At the r2SCAN+U level, rhombohedral LiFe2AsO6 (R3) shows a magnetic moment per atom of 0.00 μB per atom.
According to DFT (r2SCAN), KLi3PbO4 (I4/m) has a relative mass loss Δm/m_0 for the first O2 release step of 2.2 %.